Simulation summary

one N atom replacing one O atom in amorphous Ga-Zn oxide (Ga:Zn atomic ratio 5:1), at the oxygen site whose three bonds to gallium measured 1.85, 1.85 and 1.89 Å before defect formation | DD-PBE0 (remark: a learned potential made the glass; not checked against measurements, and a related check on crystals missed; a single hole may be bound too weakly; one site in one model) | U_eff: -1.11 eV
TiAl3 (titanium trialuminide) in No. 139, silver atom occupying an aluminum lattice site (AgAl), energetically preferred site among the inequivalent ones | r2SCAN meta-GGA | Bader charge on Ag: -1.59 e | μ(Ag): 0.0 μ_B | trace of the relaxation volume tensor: 2.7 Å3 | shortest silver-aluminum distance: 2.70 Å | shortest silver-titanium distance: 2.92 Å
diffusion of the Al vacancy along the coincidence interface of NiAl(110) with bcc Ta(110), commensurate 2:3 supercell, rotated 0°, with Ta strained 0.1%/0.1% | DFT (PBEsol) (remark: the same calculation in r2SCAN missed its lab check; an idealized interface) | activation energy for migration along [001]: 1.70 eV | activation energy for migration along [1-10]: 2.04 eV | lowest activation energy for migration along the boundary minus that in the bulk: -0.20 eV | migration barrier in the easiest direction minus the bulk's, plus the segregation energy: -0.47 eV
amorphous In-Ga-Zn-O (In:Ga:Zn = 1:3:6), O atom (bonded to 1 In, 1 Ga and 2 Zn; 2.59 Å from the defect) at an O vacancy holding one H (charge -1; as H on metal; the missing O was bonded to 1 In, 2 Ga and 1 Zn; nearest metals Ga at 1.7 Å, Ga at 1.7 Å, Zn at 1.9 Å, In at 2.6 Å and Ga at 3.2 Å) | LAK on r2SCAN geometries (remark: such values missed their lab check; a learned potential made the glass; metals trap two of the electrons, and in HSE06 such forms are almost never as stable as charge +1) | nuclear quadrupole coupling constant C_Q of ¹⁷O: -2.52 MHz
a-In-Ga-O (cation ratio In:Ga = 2:1), O atom (neighbours Ga at 1.95 Å (which has 4 O), In at 2.11 Å (5 O), In at 2.21 Å (5 O), In at 2.35 Å (6 O); 2.15 Å from the defect) at an O vacancy (charge +1; the missing O was bonded to 4 In; nearest metals In at 2.1 Å, In at 2.2 Å, In at 2.4 Å, In at 2.5 Å and Ga at 3.4 Å) | LAK on r2SCAN geometries (remark: a learned potential made the glass; it may ionize in a larger cell; this form is never the stable one in HSE06) | s-like net spin within the atom's PAW radius: 0.008 electrons | p-projected spin density integrated over the atomic PAW sphere: 0.036 electrons
Ru in P63/mmc, free-standing 0.62 nm diameter [2-1-10] nanowire, 6 atoms per repeat | r2SCAN meta-GGA (remark: magnetic here, unlike the bulk, perhaps spuriously; functionals differ widely on its moments) | N(EF): 1.00 states/(eV atom)
the gas-phase ion-pair formation e⁻ + IrO2I2 → IrOI2⁺ + O⁻ + e⁻ | ωB97M-V//ωB97X-D3(BJ) (remark: not checked against measurements; a ground state's spin is unsure) | thermochemical onset at 0 K: 10.83 eV
N on O's site in amorphous InGaZnO4 (cooled at 3 K/ps), mean over sites | HSE06 (relaxed in HSE06) (remark: a learned potential made the glass; not checked against measurements, and a related check on crystals missed) | U_eff: -0.03 eV
MgO (magnesia), vacancy on the magnesium sublattice (VMg), charge +2, spin 2, about D4h symmetry, nucleus: O with 5 Mg at 2.07 to 2.10 Å, 3.0 Å from the atom with the most spin, mean of 2 alike | DD-PBE0 on HSE06 geometries (remark: HSE06, which gave the structure, may spread the hole too far) | Fermi contact hyperfine coupling a_iso of ¹⁷O: -6.37 MHz | ¹⁷O dipolar hyperfine coupling T (A∥ = a_iso + 2T): -5.53 MHz | CQ(¹⁷O): -1.85 MHz | N↑ − N↓ in the atom's Voronoi cell: 0.173 electrons
bare RuAl(110) surface, surface Ru atom (bonded to 6 Al and 4 Ru, and to 2 C of the adsorbate; 0.2 Å above the adsorbate-free surface's top heavy atom; one of 2 alike) beside intact adsorbed CpH, areal coverage of 1.00 per square nanometer | RPBE ΔSCF on r2SCAN+rVV10 geometries (remark: its lab check passed, but had no case like this) | ΔBE(Ru 3d5/2) vs. the substrate peak: 0.28 eV
Ge (germanium) in No. 227, Ge primary knock-on atom (PKA), primary knock-on atom with 4 bonds to Ge, directed along [-1 -0.32 -0.49], 54° from head-on with a bonded neighbor, aimed 0.6 Å wide of the Ge atom 4.7 Å ahead, 144-atom system at 0 K | r2SCAN molecular dynamics (remark: not checked against measurements; from the kinematics of one head-on collision with a free atom) | threshold Xe ion energy for any lasting displacement damage: 14.9 eV | minimum incident electron energy to transfer the threshold displacement energy (any surviving defect): 340 keV
monoclinic hafnium dioxide, arsenic atom occupying an oxygen lattice site (AsO), on O bonded to 3 Hf at 2.08 Å on average, magnetization 1 μB per cell at charge +2 and 0 μB per cell at charge +1, not the lowest-energy form at charge +1 | r2SCAN meta-GGA (remark: it has rearranged away from the named sites; one charge is never the lowest (negative U); such values missed their lab check) | spectral width of the emission at T = 0 K (e⁻ capture, initial q = +2): 0.49 eV
elementary step SiH2I2* → SiHI2* + H* on Si-terminated MoSi2(10-11) (hexagonal phase) | harmonic transition-state theory on RPBE//rev-vdW-DF2 (remark: the surface itself rearranges; an adsorbate has partly split; the saddle is mainly another motion than the bond's breaking; further bonds break past the saddle) | log10(k_rev/s⁻¹) at 300 °C, per site at unit coverages: 3.8
a 3-atom Mg cluster on Cu(111), lowest flat-lying form | r2SCAN+rVV10 | shortest Mg-Mg bond length in the cluster: 3.08 Å | closest contact with a surface Cu atom: 2.49 Å | cluster net charge from Bader analysis: 2.76 e | net spin magnetization of the cluster by Hirshfeld partitioning: 0.0 μ_B | metal–support adhesion energy of the whole cluster, with the free cluster held in its adsorbed shape (positive if bound): 5.42 eV
wurtzite BeO in P63mc, Cr on Be's site, charge -1, 5 unpaired electrons | PBEsol (partly with r2SCAN force constants) + T-matrix (remark: not checked against measurements; the defect's scattering is probably a little low; a weak resonance can come from the cell's size; leaves out scattering by the defect's spin or reorientation) | ν_res for phonon scattering: 3.9 THz
gas-phase reaction W((CH3)3CN)2(N(CH3)2)2 → W((CH3)3CN)2(CH3NCH2) + HN(CH3)2 | transition-state theory on ωB97M(2)//PBE0-D3(BJ) with Lindemann falloff (remark: the same calculation in ωB97M-V missed its lab check on main-group rates; the saddle lies below the separated products; a species has a lower, rearranged form) | log10 of the upper limit to the rate constant in s⁻¹ at 300 °C in 100 Pa of N2: -5.3